Computed values

1. Fe5Pt4Ni4 [I4/m], at 4 GPa: GGA-PBEsol cell volume per atom 12.2 Å³/atom
2. β-tetrathiafulvalene (C6H4S4), at 0.5 GPa: HSE06+D3(BJ) calculated Eg 2.54 eV
3. HgN6 [P21/c]: TPSSh calculated Eg 3.28 eV
4. Au2ScInS4 [#17]: GGA-PBEsol (remark: doubtful: it relaxed to a cell whose proportions differ from the given one's by over 8%) me* 0.99 m_0